First-principles data

At the optB88-vdW level, Sn [P63/mmc] shows a Debye temperature Θ_D from the average sound velocity of 194.5 K. When Sn (white, I41/amd) is measured, the Debye temperature is 189 K.

At the GGA-PBEsol level, Al5InAs4P2 [P3m1] shows a Debye temperature Θ_D from the average sound velocity of 371.8 K and a direction-averaged hole mass m_h (harmonic mean) of 0.305 m_0.

According to HSE06 hybrid DFT, NiCs2IClBr2 [Pm] (at the lattice parameters of Cs2PtIClBr2) has a Debye temperature Θ_D from the average sound velocity of 110.3 K.

At the GGA-PBEsol level, the strontium scandium silver telluride SrScAgTe3 [P21/m] shows a Debye temperature Θ_D from the average sound velocity of 185.5 K.